OsBiSe (#14), (100) slab, 12.0 Å film
functional: r2SCAN
surface energy σ: 1.08 J/m2

SrYCuSeTe2 (Cmcm), Hg substituting for Cu, 1 in 6
functional: PET-OMat-S (machine-learned potential)
substitution energy E_sub: 1.23 eV

Hf4Zr3N7 (C2/m), neutral N vacancy (site 2 of 4), 42-atom cell
functional: r2SCAN
density of states N(E) averaged over approximately EF ± 0.4 eV: 0.327 states/eV per atom

Y4Ru2Ag, film with its surfaces parallel to the (0001) planes, about 8 Å thick (on the ordered crystal's own axes)
functional: PBEsol+DMFT
theoretical band gap: 0.00 eV

YPt2GaGe (#129)
functional: HSE06
theoretical band gap: 0.00 eV

Pb3SnSe4 (#12)
functional: r2SCAN
V/N: 28.9 Å3/atom

Fe4CoAl, film with its surfaces parallel to the (110) planes, about 8 Å thick, with Sn for the outermost Al
functional: PBEsol
density of states N(E) averaged over approximately EF ± 0.2 eV: 0.898 states/eV per atom
spin polarization near the Fermi level: -33.20 %
largest local magnetic moment (spin contribution): 2.671 μ_B

Li2ZnHfS4 (#111)
functional: SevenNet-0 (machine-learned potential)
bulk modulus B0: 39 GPa

Cd6S5Se (P-4m2)
functional: HSE06
theoretical largest eigenvalue gap in the neighborhood of the Fermi level: 1.942 eV
theoretical ε(lowest unoccupied) − ε(highest occupied): 1.942 eV

stannite CZTSe
functional: HSE06
theoretical ε(lowest unoccupied) − ε(highest occupied): 0.626 eV

TiIrZn2 (#11), (100) slab, 9.9 Å film
functional: rVV10
density of states N(E) averaged over approximately EF ± 0.2 eV: 0.647 states/eV per atom

Ti4N (#65), neutral N interstitial, 30-atom cell
functional: LDA
density of states N(E) averaged over approximately EF ± 0.4 eV: 0.876 states/eV per atom